Calculated properties

Calculations on MgCdSc8Zr2 [I4/mmm] (+0.8% biaxial strain in the (110) plane) with HISS yield a D(E) averaged from about 0.4 eV below to about 0.4 eV above E$_F$ of 0.970 states/eV per atom, an E$_{strained}$ − E$_{unstrained}$ of 1.403 meV/atom and a mean in-plane stress σ$_∥$ (positive = tensile) of 1.160 GPa.
With SOGGA, we obtain for Al$_7$In [Fm-3m] (remark: without LO-TO splitting) a highest-frequency Γ mode without LO–TO splitting of 299 cm⁻¹.
Calculations on Mn$_6$Bi$_3$Se$_2$S [C2/m] with PBEsol (remark: not the ground state) yield a D(E) averaged from about 0.4 eV below to about 0.4 eV above E$_F$ of 0.581 states/eV per atom, a spin polarization near the Fermi level of -12.54 %, a G$_H$ of 35.04 GPa, a Hill Young's modulus E$_H$ of 92.08 GPa, a largest normal-mode wavenumber at the simulation cell's Brillouin-zone center of 362.0 cm⁻¹ and a maximum spin magnetic moment on a single atom of 3.440 Bohr magnetons.
With PBEsol, we obtain for NaRuO$_3$ [P2$_1$/m] a polycrystalline P-wave velocity of 4.891 km s⁻¹, a v$_t$ (polycrystal) of 2.586 km s⁻¹ and a Debye characteristic temperature from elastic data of 377.3 K.